DFT results

hydroxylated rutile SnO2(110), with 4.7 terminal OH and 4.7 bridging OH per nm², ordered monolayer of the silanetriol C18H40O3Si (O-H* + R-Si(OH)3 → O-Si(OH)2R* + H2O, R = octadecyl), areal density 4.66 nm⁻², 2-molecule supercell | optB88-vdW on rev-vdW-DF2 geometries (remark: this kind of calculation missed its lab check; sensitive to the slab's thickness; such changes were mostly too negative; the silanes aren't cross-linked) | change in work function on coating (the step in the vacuum level, with no band bending) 0.06 eV
clean Cu(100) single-crystal surface, ordered monolayer of the carboxylic acid C13H23F3O2 (R-COOH → RCOO* + ½ H2, R = 12,12,12-trifluorododecyl), areal density 4.51 nm⁻², 2-molecule supercell | BEEF-vdW on rev-vdW-DF2 geometries (remark: this kind of calculation missed its lab check; such changes were mostly too negative) | change in work function on coating 0.78 eV
unpassivated (10$\bar{1}$0) face of wurtzite ZnO, ordered monolayer of the phosphonic acid C11H25O4P (R-PO(OH)2 → RPO3H* + H*, R = 11-hydroxyundecyl, H* on a surface anion), areal density 2.39 nm⁻², 2-molecule supercell | BEEF-vdW on rev-vdW-DF2 geometries (remark: this kind of calculation missed its lab check; such changes were mostly too negative; protons moved, so the layer isn't quite the equation's product) | change in work function on coating (the step in the vacuum level, with no band bending) 0.37 eV
bare tetragonal SrTiO3(001), SrO-ended, ordered monolayer of the carboxylic acid C5H10O2 (R-COOH → RCOO* + H*, R = butyl, H* on a surface anion), areal density 4.95 nm⁻², 3-molecule supercell | BEEF-vdW on rev-vdW-DF2 geometries (remark: this kind of calculation missed its lab check; such changes were mostly too negative) | change in work function on coating (the step in the vacuum level, with no band bending) 1.91 eV
clean Ir(111) single-crystal surface, ordered monolayer of the carboxylic acid C12H24O3 (R-COOH → RCOO* + ½ H2, R = 11-hydroxyundecyl), areal density 5.24 nm⁻², 1-molecule supercell | r2SCAN+rVV10 on rev-vdW-DF2 geometries (remark: this kind of calculation missed its lab check; such changes were mostly too negative) | change in work function on coating -1.97 eV
clean Ni(111) single-crystal surface, ordered monolayer of the phosphonic acid C12H11O3P (R-PO(OH)2 → RPO3H* + ½ H2, R = biphenyl-4-yl), areal density 4.81 nm⁻², 2-molecule supercell | optB88-vdW on rev-vdW-DF2 geometries (remark: this kind of calculation missed its lab check; such changes were mostly too negative; noisy by about 0.05 eV) | change in work function on coating -1.56 eV
clean Al(111) single-crystal surface, ordered monolayer of the thiol C6H6S (R-SH → RS* + ½ H2, R = phenyl), areal density 3.63 nm⁻², 1-molecule supercell | rev-vdW-DF2 (remark: this kind of calculation missed its lab check; such changes were mostly too negative; a thicker slab binds a little more weakly) | change in work function on coating -0.58 eV
clean Rh(111) single-crystal surface, ordered monolayer of the phosphonic acid C12H24F3O3P (R-PO(OH)2 → RPO3H* + ½ H2, R = 12,12,12-trifluorododecyl), areal density 4.6 nm⁻², 2-molecule supercell | r2SCAN+rVV10 on rev-vdW-DF2 geometries (remark: this kind of calculation missed its lab check; such changes were mostly too negative) | change in work function on coating -0.08 eV